Calculated properties

[Cu(H2O)6]²⁺ + C5H7O2⁻ = [Cu(C5H7O2)(H2O)4]⁺ + 2 H2O (aqueous), ligand, in any protonation state: acetylacetonate by r2SCAN-D4/SMD//B3LYP-D4 with 12 explicit outer waters (remark: the same calculation in ωB97M-V/SMD missed its lab check; the method's mean absolute error on like measurements is 1.9 log units) -> binding constant expressed as log10 K at 25 °C 13.4
Ca-substituted polar orthorhombic ZrO2 with Ca on 3.12% of cation sites and 1.56% of the O sites vacant to compensate it, (111) film, equibiaxial strain -1%, one SQS realization (Zr31CaO63), lowest unconstrained path found for polarization switching in 32 f.u. by DFT-r2SCAN (remark: not checked against measurements) -> energy barrier for polarization reversal 27.4 meV per formula unit
a 5-layer stack of WS2 in AbA CaC BcB CaC AbA stacking, sites lettered from the bottom, anions in capitals by DFT (LDA) (remark: not checked against measurements) -> theoretical electronic band gap 1.0 eV
Ir(111), with a quarter layer of O in fcc hollows (2×2), C atom (in C4H10Al; bonded to 2 H, C and Al) of reacted AlEt3 (split into C4H10Al (on Ir and O) and C2H5 (on O)), coverage 0.98 per nm² by PBEsol ΔSCF on r2SCAN+rVV10 geometries (remark: its lab check passed, but had no case like this; other products may be lower) -> C 1s BE (vs. EF, one-point calibration to experiment) 283.22 eV